Simulation summary

Task: estimate the r²SCAN result for K2NiF4-type K2MgF4.
Answer: slope of E_g versus pressure 120 meV/GPa, calculated dE_g/d ln V -6.39 eV, calculated a_V (lowest direct gap) -6.43 eV and bulk modulus 53.4 GPa

Q: What does r2SCAN+rVV10 give for YScTe3 [No. 11]?
A: The slope of E_g versus pressure is -95.1 meV/GPa, the calculated dE_g/d ln V is 3.32 eV, the calculated a_V (lowest direct gap) is 3.79 eV and the bulk modulus is 34.9 GPa.

As measured, Zn4Si2O7(OH)2·H2O (Imm2) has a bulk modulus of 74.2 GPa (hemimorphite, single crystal, 298 K, adiabatic, Hashin-Shtrikman average from single-crystal moduli, Brillouin spectroscopy).
Q: What does r²SCAN give for hemimorphite (Zn4Si2O7(OH)2·H2O)?
A: The slope of E_g versus pressure is 24.8 meV/GPa, the calculated dE_g/d ln V is -2.10 eV, the calculated a_V (lowest direct gap) is -2.02 eV and the bulk modulus is 84.4 GPa.

Q: What does r2SCAN+rVV10 give for C6H18Cl4P2Si [P21/c]?
A: The slope of E_g versus pressure is 104 meV/GPa, the calculated dE_g/d ln V is -1.24 eV, the calculated a_V (lowest direct gap) is -1.35 eV and the bulk modulus is 12.0 GPa.